According to RPBE on r2SCAN geometries, Y_W in a-W50Si20N30 (mean over sites) (remark: not checked against measurements; a learned potential made the glass; some hops end in hardly any well; only 2 sites gave a value; sites were chosen for an easy hop of the host's atom) has a migration barrier into a neighboring W vacancy of 0.93 eV.
According to r²SCAN, Sb_W in a-W2C (mean over sites) (remark: not checked against measurements; a learned potential made the glass; only 1 site gave a value; sites were chosen for an easy hop of the host's atom) has a migration barrier into a neighboring W vacancy of 0.86 eV and an excess activation energy of vacancy-mediated hopping over W's own (hop barrier difference less vacancy binding) of 0.53 eV.
According to PBEsol on r2SCAN geometries, Ge_W in a-W39Si23N38 (mean over sites) (remark: not checked against measurements; a learned potential made the glass; other atoms move most in some hops; some hops don't start from their lowest state; some hops end in hardly any well; sites were chosen for an easy hop of the host's atom) has a migration barrier into a neighboring W vacancy of 0.59 eV.
According to PBEsol on r2SCAN geometries, P_W in a-W2C (mean over sites) (remark: not checked against measurements; a learned potential made the glass; some hops end in hardly any well; only 2 sites gave a value; sites were chosen for an easy hop of the host's atom) has a migration barrier into a neighboring W vacancy of 0.81 eV and an excess activation energy of vacancy-mediated hopping over W's own (hop barrier difference less vacancy binding) of 0.94 eV.